Crystal & Symmetry & Case & Method & Remark & Result \\
\hline
amorphous InGaZnO4 of low density (5.24 g/cm³) & - & Zn atom (neighbours O at 1.94, 1.95, 2.08 and 2.08 Å; nearest metal Zn at 3.09 Å; 2.57 Å from the defect) at interstitial H (charge +1; as a hydroxyl; nearest metals Zn at 2.5 Å, Zn at 2.6 Å, Ga at 3.3 Å, Zn at 3.4 Å and In at 3.4 Å) & LAK ΔSCF on r²SCAN geometries & not checked against measurements; a learned potential made the glass; includes a lasting rearrangement of the glass; without the cell's charged background, about 0.2 eV higher per unit of positive charge & core-level Zn 2p binding-energy shift (relative to its element's mean in the defect-free film) 0.19 eV \\
Zn in the symmetric tilt Σ3(111)/[1-10] GB of fcc Rh & - & solute replacing Rh at the GB plane, 0.75 nm² of boundary per solute atom & DFT-r2SCAN & this method missed its lab check & segregation energy from a substitutional site in bulk Rh (negative if bound) -0.10 eV \\
Zn2SnO4 & P4122 & interstitial F & DFT-r2SCAN & the guest may have taken a host atom's site & distance from the F atom to its nearest neighbour, Sn (charge +2) 2.14 Å; distance from the F atom to its nearest neighbour, Zn (charge +1) 2.12 Å \\
aluminium arsenide & F-43m, no. 216 & recoil event initiated on the aluminum sublattice, single 29.7 eV recoil along [-1 0.15 0.55] in a 144-atom cell at 0 K, 4-fold As coordination, launched 46° from the vector to a bonded neighbour, initial line of flight passing 1.1 Å from the As atom 4.6 Å ahead & r²SCAN molecular dynamics & - & kinetic energy of the struck atom (at 35.93 fs) 6.07 eV; kinetic energy of the struck atom (at 54.4 fs) 5.14 eV; kinetic energy of the struck atom (at 81.89 fs) 0.69 eV; kinetic energy of the struck atom (at 123.24 fs) 1.27 eV; kinetic energy of the struck atom (at 180.58 fs) 1.63 eV; kinetic energy of the struck atom (at 271.24 fs) 0.39 eV \\
bixbyite indium sesquioxide & - & As_O defect, charge +2, spin 1/2, about C1 symmetry, nucleus: In with 6 O at 2.10 to 2.24 Å, 3.27 Å from the atom with the most spin & DFT-HSE06 & this charge is never the stable one & quadrupole coupling eQVzz/h of ¹¹⁵In 175 MHz; field-gradient asymmetry η 0.10; net spin on the atom (in its Voronoi cell) 0.001 electrons; net s spin on the atom (in its PAW sphere) 0.001 electrons; net d spin on the atom (in its PAW sphere) 0.001 electrons \\
a single F adatom on Ir(110) & - & - & transition-state theory on RPBE with PBEsol's prefactor & the same calculation in r2SCAN+rVV10 missed its lab check on barriers & rate per path of hopping in the easiest direction (25 °C) 1.4e+08 s⁻¹; rate per path of hopping in the easiest direction (100 °C) 1.1e+09 s⁻¹; rate per path of hopping in the easiest direction (250 °C) 1.1e+10 s⁻¹; rate per path of hopping in the easiest direction (400 °C) 4.1e+10 s⁻¹ \\
gaseous NbF3(NEtMe) & - & name: (ethylmethylamido)trifluoroniobium & ωB97M-V//ωB97X-D3(BJ) & not checked against measurements & adiabatic ionization energy 6.89 eV \\
amorphous In-Ga oxide (In:Ga = 1:5) & - & O atom (bonded to 2 In and 2 Ga; 2.69 Å from the defect) at an O vacancy holding two H (charge +2; as one H on metal and a hydroxyl; the missing O was bonded to 3 Ga; nearest metals Ga at 1.9 Å, Ga at 2.2 Å, Ga at 2.3 Å, In at 3.5 Å and Ga at 3.7 Å) & LAK on r²SCAN geometries & such values missed their lab check; a learned potential made the glass & quadrupole coupling C_Q of ¹⁷O -1.87 MHz \\
amorphous oxide of Ga and Zn in the atomic ratio 1:5 & - & O atom (bonded to 1 Ga and 3 Zn; 3.23 Å from the defect) at an O vacancy (charge +2; the missing O was bonded to 4 Zn; nearest metals Zn at 1.6 Å, Zn at 1.9 Å, Zn at 2.2 Å, Zn at 2.5 Å and Zn at 3.1 Å) & LAK on r²SCAN geometries & such values missed their lab check; a learned potential made the glass; includes a lasting rearrangement of the glass & quadrupole coupling C_Q of ¹⁷O -1.62 MHz \\
the reaction Ru(CH2CHCHCH2)(PhEt)* + O* → Ru(PhEt)* + CH2CHCHCH2O* on Ru(0001) precovered with 7.5 O per nm² & - & 1.59 nm² cell, PhEt: ethylbenzene & RPBE//rev-vdW-DF2 & an adsorbate's ring lies on the surface, and has nearly left its metal; an adsorbed state may be short-lived; the barrier may be far too high, as the path may not begin at the reactant's lowest pose; only an estimate, as no saddle converged & activation barrier from the separately adsorbed reactants 1.72 eV \\
[Pb(C6H6O7)(H2O)5]⁰(aq) & - & distorted pentagonal pyramidal, singlet, ligand bound by 1 carboxyl O, protonated at alcohol O and carboxyl O; ligand, in any protonation state: citrate & B3LYP-D4/C-PCM with no outer waters & - & highest harmonic wavenumber 3818 cm-1 \\
(0001) surface of β-Si3N4 terminated by F (6.0 nm⁻²) and NH (6.0 nm⁻²) & - & etch step (*N)2(*NH)SiF + HCl(g) → (*N)(*NH)SiClF + *NH (HCl breaking the Si-N back bond (to *N)), cell area 1.50 nm² & HSE06-D3(BJ)//r²SCAN+rVV10 with a CCSD(T) cluster correction & r2SCAN+rVV10 missed its lab check on barriers; a higher saddle may lie on the way; the saddle covers only a later part of the step; the saddle covers only part of the step & reverse barrier 0.10 eV \\
a shorted capacitor of tetragonal (P4mm) BaTiO3 (001) on SrO-ended SrRuO3(001) and under Ag(001) & - & 17 cation planes thick, ending in TiO2, cubic perovskite SrRuO3 and fcc Ag strained to fit the film, abrupt single-domain model, polarized away from the top interface, reached by spontaneous reversal from the opposite polarity & spin-polarized r²SCAN+rVV10 on geometries relaxed without spin & the same calculation in HSE06 missed its lab check; sensitive to spin; carriers spilled into the film in r2SCAN+rVV10, so barriers and fields reflect a pinned band edge, not the interface & electron barrier (interface that the polarization points away from) -0.01 eV; electron barrier (interface that the polarization points toward) 0.03 eV; hole barrier (interface that the polarization points away from) 2.24 eV; hole barrier (interface that the polarization points toward) 2.20 eV \\
dititanium nitride & P42/mnm, no. 136 & He diffusing interstitially & r²SCAN+rVV10 on rescaled r²SCAN geometries & not checked against measurements; in at least one functional the barrier is too small to resolve & migration barrier for diffusion along [001] (without zero-point energy) 0.03 eV; migration barrier for diffusion along [001] (with zero-point energy from r2SCAN) 0.02 eV \\
Sn on Ga's site with added H near the interface of amorphous HfO2 on amorphous InGaZnO4 & - & 1.2 Å into the amorphous InGaZnO4 from interface 1 & TASK & one site in one model; a metastable level in HSE06; the glass itself may hold the carrier; includes a wider rearrangement of the stack; the same calculation in HSE06 missed its lab check & transition level above valence band of amorphous InGaZnO4 (+1/0) 1.81 eV \\
reaction TiBr* + H* → Ti* + HBr* on Si/Ti-terminated C54-TiSi2(131) (axes a < b < c) & - & - & RPBE//rev-vdW-DF2 & no saddle, and the path may rise further; the top lies below the separated reactants or products & energy of the proposed path's top above the separately adsorbed reactants 1.97 eV \\
reaction SiH2C(CH3)(NCH3)2* → Me-amd* + SiH2* on Ni/Si-terminated NiSi(010) (axes b < a < c) & - & Me-amd: N,N'-dimethylacetamidinate & optB88-vdW//rev-vdW-DF2 & the same calculation in rev-vdW-DF2 missed its lab check & activation barrier from the adsorbed reactant 0.33 eV \\
aluminium nitride & - & Zr_Al defect, charge 0, spin 1/2, about Cs symmetry, nucleus: N with 3 Al at 1.87 Å and 1 Zr at 2.22 Å, 2.22 Å from the atom with the most spin & PBEsol on HSE06 geometries & - & isotropic ¹⁴N hyperfine coupling a -2.65 MHz; axial ¹⁴N hyperfine coupling b (A∥ = a + 2b) 1.43 MHz; quadrupole coupling eQVzz/h of ¹⁴N 0.41 MHz; net spin on the atom (in its Voronoi cell) 0.053 electrons \\
cobalt monoaluminide & Pm-3m, no. 221 & uniaxial tension along [111] superimposed on a constant hydrostatic pressure of 8 GPa, other stress components relaxed, stress and strain relative to the hydrostatic state & DFT-PBEsol & not checked against measurements & ideal tensile strength (first peak of the true stress) 34.9 GPa; engineering tensile strain at the peak stress 25 % \\
hydroxylated Al2O3(0001) of the α phase, with 15.3 bridging OH groups per nm² & - & reaction O-H* + Ti(OEt)4 → O-Ti(OEt)3* + EtOH (first ligand exchange), cell area 1.37 nm² & transition-state theory on r²SCAN+rVV10 & this method missed its lab check on barriers; the products lie above the transition state & log10 of the rate constant of crossing the barrier in s⁻¹ (from the adsorbed state, 100 °C) 8.7; log10 of the rate constant of crossing the barrier in s⁻¹ (from the adsorbed state, 200 °C) 9.5; log10 of the rate constant of crossing the barrier in s⁻¹ (from the adsorbed state, 300 °C) 10.1; log10 of the rate constant of crossing the barrier in s⁻¹ (from the adsorbed state, 400 °C) 10.5 \\
gas-phase ion-pair formation e⁻ + TeCl(OtBu) → TeCl⁻ + OtBu⁺ (rearranged) + e⁻ & - & - & ωB97M-V//ωB97X-D3(BJ) & not checked against measurements & thermochemical threshold energy at 0 K 5.79 eV \\
monoclinic gallia & - & (Be_Ga–Li_i) defect complex, charge +1, spin 1/2, on the Ga site with 4 O at a mean 1.84 Å, about Cs symmetry, nucleus: Li with 4 O at 1.78 to 1.97 Å, 1 Be at 2.34 Å and 1 Ga at 2.36 Å, part of the defect, 1.97 Å from the atom with the most spin & r²SCAN on HSE06 geometries & - & isotropic ⁷Li hyperfine coupling a -2.22 MHz; axial ⁷Li hyperfine coupling b (A∥ = a + 2b) 2.55 MHz; quadrupole coupling eQVzz/h of ⁷Li -0.16 MHz; net spin on the atom (in its Voronoi cell) -0.003 electrons \\
hexagonal lanthanum(III) oxide & - & Ge_La defect, charge 0, spin 1/2, about C3v symmetry, nucleus: La with 7 O at 2.36 to 2.76 Å, 3.91 Å from the atom with the most spin, mean of 6 alike & DFT-HSE06 & this charge is never the stable one; the isotropic part lacks core polarization & principal ¹³⁹La hyperfine value (smallest in size) 6.89 MHz; principal ¹³⁹La hyperfine value (middle in size) 7.10 MHz; principal ¹³⁹La hyperfine value (largest in size) 10.6 MHz \\
amorphous HfO2 surface bearing 6.7 OH per square nanometre & - & etch step *Hf + *OH + HF(g) + NH3(g) → *Hf-F + H2O(g) + NH3(g) (HF turning OH into H2O, with NH3 as the proton's relay), 1.19 nm² supercell & ωB97M-V//r²SCAN+rVV10 & not checked against measurements; a better way to the gas may need less; one patch of a glass that a learned potential made; the product is barely a minimum & desorption energy of both gaseous products 1.88 eV \\
Mo48Si12N40 in amorphous form & - & quenched from the melt & DFT-PBEsol & a learned potential made the glass & shortest distance from Si to the nearest Si 2.33 Å; shortest distance from Si to the nearest N 1.67 Å; shortest distance from Si to the nearest Mo 2.36 Å; shortest distance from N to the nearest N 2.36 Å; shortest distance from N to the nearest Mo 1.81 Å; shortest distance from Mo to the nearest Mo 2.45 Å \\
monoclinic zirconium oxide & P21/c, no. 14 & Au_Zr defect, charge state +1 & DFT-r2SCAN & - & Bader charge of O (one atom 3.5 Å from the defect's centre) -1.30 e; Bader charge of Zr (one atom 3.5 Å from the defect's centre) 2.67 e; Bader charge of Zr (one atom 3.6 Å from the defect's centre) 2.68 e; Bader charge of O (one atom 3.7 Å from the defect's centre) -1.30 e; Bader charge of Zr (one atom 3.7 Å from the defect's centre) 2.66 e; Bader charge of O (one atom 4.3 Å from the defect's centre) -1.34 e \\
missing O atom near the interface of amorphous HfO2 with amorphous Al2O3 & - & at a depth of 3.0 Å in amorphous Al2O3 from interface 1, 3-fold coordinated by Al & DFT-r2SCAN & one site in one model; shallow levels aren't counted; a lower structure may be missing & stable charge with the Fermi level at the VBM of amorphous HfO2 2 e; stable charge with the Fermi level at the CBM of amorphous HfO2 0.00 e \\
diplatinum silicide & I4/mmm, no. 139 & suspended 0.92 nm diameter [110]-oriented nanowire, 24 atoms/cell, cell formula Pt16Si8, 300 K, I ∥ wire axis & RPBE on rescaled r²SCAN geometries & not checked against measurements; gapped, so only thermal carriers conduct and the value is very unsure & ballistic conductance 0.558 G₀; ballistic conductance per cross-sectional area 0.0634 ×10¹⁵ S/m²; ratio to the bulk's ballistic conductance per area 0.119; ratio to the bulk's conductivity (at the same constant relaxation time) 0.0345 \\
reaction HfCp2(NH)Cl* → HfCp2Cl* + NH* on Hf/N-terminated HfN(100) & - & - & harmonic transition-state theory on r²SCAN+rVV10//rev-vdW-DF2 & the same calculation in rev-vdW-DF2 missed its lab check on barriers; a lower path, on which other bonds change too, may exist; the barrier may be too low, as DFT didn't follow the whole path; the barrier may be far too high, as the path may not begin at the reactant's lowest pose & log10 of the forward rate constant in s⁻¹ (200 °C) -9.2; log10 of the forward rate constant in s⁻¹ (300 °C) -5.4; log10 of the forward rate constant in s⁻¹ (400 °C) -2.7; log10 of the backward rate constant in s⁻¹ (300 °C, per site at unit coverages) 1.5 \\
anatase (titania) & - & (F_O–Mg_Ti) defect complex, charge 0, spin 1/2, about C2v symmetry, nucleus: O with 2 Ti at 2.07 Å and 1 Mg at 2.17 Å, with the most spin & DFT-HSE06 & this charge is never the stable one & net p spin on the atom (in its PAW sphere) 0.708 electrons \\
gas-phase ligand exchange Sn(N(CH3)2)4 + Zn(C2H5)2 → Sn(N(CH3)2)3(C2H5) + Zn(N(CH3)2)(C2H5) & - & - & r²SCAN-D4//ωB97X-D3(BJ) & not checked against measurements & activation enthalpy at 298 K (from separated reactants, singlet path) -21.7 kJ/mol \\
zinc-blende GaP & F-43m & Si on Ga's site next to a vacancy of Ga, charge -2, atom: P with 3 Ga at 2.31 to 2.32 Å, 2.1 Å from the defect & DFT-r2SCAN & - & Bader charge of P (ground state) -0.68 e; change in the Bader charge of P (from the perfect crystal) 0.12 e \\